Computed values

Gd-doped wurtzite AlN with Gd on 16.7% of cation sites, biaxially strained (+3%) (0001) film, single Al40Gd8N48 SQS, coherent polarization reversal through the layered hexagonal phase | PBEsol (remark: not checked against measurements) | switching barrier 214.8 meV per formula unit | energy of the reversed state relative to the start, with the dopants left in place 3.3 meV per formula unit
SiH2Cl2 on the silicon-terminated PtSi(011) surface, Miller index referred to axes b < a < c | r²SCAN+rVV10//rev-vdW-DF2 (remark: the same calculation in rev-vdW-DF2 missed its lab check) | adsorption energy (negative if bound) -0.40 eV | formation energy (against HCl(g), SiH4(g) and H2(g)) -2.07 eV
hydrogen-terminated silicon (100)-(2×1) with one hydrogen atom at each end of every dimer, band of the Si-H stretch of SiH bonded to three Si (2 modes per cell) at the reacting site before the step Si-H* + SiMe3Cl → Si-SiMe3* + HCl, 1.2 nm² supercell | r²SCAN+rVV10 | mean length of the stretching bonds 1.493 Å | Cartesian force constant between the bond's two atoms (along the bond) 16.1 eV/Å²
InGaZnO4 in the amorphous state, O atom (bonded to 1 In and 2 Zn; 2.14 Å from the defect) at interstitial H (charge +1; as a hydroxyl; nearest metals Zn at 2.5 Å, Ga at 2.5 Å, In at 2.6 Å, Zn at 2.6 Å and In at 2.9 Å) | r²SCAN (remark: not checked against measurements; a learned potential made the glass; includes a lasting rearrangement of the glass; without the cell's charged background, about 0.2 eV higher per unit of positive charge; with the core hole its sign may differ) | initial-state O 1s binding-energy shift (relative to its element's mean in the defect-free film) -0.24 eV | initial-state O 1s binding-energy shift (relative to the same atom without the defect) 0.50 eV
gas-phase dissociative ionization e⁻ + ZrCl3(NHtBu) → ZrCl3⁺ + NHtBu + 2 e⁻ | B2GP-PLYP-D3(BJ)//ωB97X-D3(BJ) (remark: not checked against measurements) | thermochemical threshold energy at 0 K 12.13 eV
gas-phase reaction BiMe2I → BiMe2 + I | a collision-limit estimate on ωB97M(2)//PBE0-D3(BJ) (remark: not checked against measurements) | log10 of an upper bound on the high-pressure rate constant in s⁻¹ (200 °C) -8.5 | log10 of an upper bound on the high-pressure rate constant in s⁻¹ (300 °C) -4.2 | log10 of an upper bound on the high-pressure rate constant in s⁻¹ (400 °C) -1.2
H3PO4-mediated Si–O bond hydrolysis in Si(OH)2F–OSiH3 (SiO2 cluster model) in water, 3 additional explicit H₂O, etchant at 1 mol L⁻¹, associative reaction path | DLPNO-CCSD(T)/CBS//B3LYP-D4 plus ωB97M-V/SMD solvation (remark: this method missed its lab check; the change with temperature is unreliable) | log10 of the Eyring rate per bond in s⁻¹ (80 °C, 1 mol/L of etchant) 0.7 | log10 of the Eyring rate per bond in s⁻¹ (160 °C, 1 mol/L of etchant) 0.8
amorphous SiO2 film surface with an areal OH density of 4.1/nm², reaction [C4H9O3P]H* + RuCp2 → [C4H9O3P]Ru(C5H5)* + CpH (RuCp2 = bis(cyclopentadienyl)ruthenium) at a full inhibitor layer of butylphosphonic acid (bound by BuPO3H2 + OH* → PC4H10O3* + H2O; 3.4 per nm²), less one molecule per cell,, 1.45 nm² surface unit cell | optB88-vdW//r²SCAN+rVV10 (remark: not checked against measurements; one patch of a glass that a learned potential made; the slab has a lower form) | transition-state energy (relative to the separated reactants) 0.80 eV | activation barrier (from the adsorbed state) 2.07 eV | reaction energy (from the separated reactants to the adsorbed products) -0.42 eV | reaction energy (from the separated reactants to the separated products) 1.37 eV
amorphous HfO2 with 6.7×10¹⁴ F atoms/cm², reaction Hf(CH3)4* → Hf vacancy + Hf(CH3)4(g) at a top Hf atom (originally bonded to 5 F and 1 O), surface unit cell of 1.19 nm² | RPBE//r²SCAN+rVV10 (remark: not checked against measurements; a state may be metastable; one patch of a glass that a learned potential made; the surface is metastable, as it has a lower form) | desorption energy of the etch product -0.37 eV
heavily phosphorus-doped 4H-SiC (P6_3mc) with 1.56% carbon-site substitution (7.6×10²⁰ cm⁻³), neutral dopant in a periodic supercell, hexagonal site with 4 Si neighbors, undoped r2SCAN lattice parameters, 3m site symmetry, without SOC | HSE06 on r²SCAN geometries (remark: this method missed its lab check; another form is close in energy, and other methods may prefer it) | optical effective mass along c (undoped host with as many electrons in rigid bands) 0.559 m_e | optical effective mass perpendicular to c (undoped host with as many electrons in rigid bands) 0.364 m_e
reaction Ru(C2H5)Cp(CO)2(g) + 7 (CH3)2NNH2(g) → Ru(s) + 7 CH3NCH2(g) + 7 HCN(g) + 2 CO(g) + 12 H2(g) | optB88-vdW//rev-vdW-DF2 (remark: this method missed its lab check, putting depositions too far uphill) | electronic reaction energy 13.69 eV | reaction free energy with each gas at 1 bar (200 °C) -3.68 eV | reaction free energy with each gas at 1 bar (300 °C) -6.56 eV | reaction free energy with each gas at 1 bar (400 °C) -9.47 eV
Al/Ni-terminated NiAl(110) with adsorbed AlF | rev-vdW-DF2 (remark: this method missed its lab check) | adsorption energy (negative if bound) -2.16 eV | formation energy (against Al(s), HF(g) and H2(g)) -2.11 eV